Compound, Symmetry, Method, Result
NbPdTe2, P2_1/c, r²SCAN+D3(BJ), E_f -0.48 eV/atom
SrMgIrO6, P312, HSE06, density of electronic states g(E) within roughly 0.4 eV on either side of the Fermi level 0.347 states/eV per atom